At the PBEsol level, AuPbAs [P3m1] (remark: doubtful) shows a mean Fermi velocity ⟨vF⟩ of 9.445 10⁵ m/s.

At the MACE-MPA-0 (machine-learned potential) level, WRh₂Cu [I4/mmm] shows a G_Hill of 102.7 GPa, a modulus of elasticity (Hill average) of 272.6 GPa, a single-crystal elastic constant C11 of 360.6 GPa, a single-crystal elastic constant C12 of 228.1 GPa, a single-crystal elastic constant C13 of 216.4 GPa and a single-crystal elastic constant C33 of 335.0 GPa.

According to PBEsol, RaSr₂Se₃ [P-3m1] has an incompressibility of 42 GPa.

According to r2SCAN, AgCd2GaSe2S2 [Fmm2] (remark: doubtful) has an orientationally averaged electronic relative permittivity εr,∞ of 6.400 and a long-wavelength index of refraction (isotropic average) of 2.530.

According to HSE06+D3(BJ), SnGe₃S₈ [C2/m] has a formation enthalpy of -0.45 eV/atom.

At the r2SCAN level, MnSiO3 [Pmma] (on the lattice of CuSiO3) shows a max. atomic spin moment ms of 4.506 μB.

According to r2SCAN, Cd₂Zn₄S₅Se [R3m] has a lowest q = 0 optical phonon frequency ν_opt (minus sign if imaginary) of 28.93 1/cm.

According to SevenNet-l3i5 (machine-learned potential), Ba2Nb2O7 [C2/m] (at 4 GPa) has an atomic volume of 18.4 Å^3/atom.